First-principles data

Q: What does SevenNet-0 (machine-learned potential) give for CoGe6Ni2 (I4/mmm, no. 139)?
A: The elastic stiffness coefficient c44 is 18.80 GPa.

Task: estimate the RPBE result for Ge3SiSn2 (Imm2, no. 44) ((001) biaxial strain, ε = -0.5%).
Answer: theoretical band-gap energy 0.00 eV

Q: What does TPSS give for CrMoN2 (P3m1, no. 156) (-3% [1-100] uniaxial strain)?
A: The DOS within ~0.4 eV of EF is 0.532 states/eV per atom, the energy relative to the unstrained structure is 12.48 meV/atom and the σ (uniaxial, tension positive) is -14.80 GPa.

Task: estimate the LDA result for ordered Rb0.5Li0.5Ta0.5Nb0.5O3 (R3, no. 146) (lattice fixed to that of KLiTaNbO6) (remark: doubtful).
Answer: me* 2.70 mₑ